DFT results

BEEF-vdW gives NiPdAu2Sb8 (space group I4/mmm) a N(E) within ~0.4 eV of E_F of 0.440 states/eV per atom.
r2SCAN meta-GGA gives orthorhombic LiInK2TeSe (space group I212121, orthorhombic) (same cell size and shape as K2NaLiTeSe) (remark: without LO-TO splitting) a top zone-centre optical mode of 295 1/cm.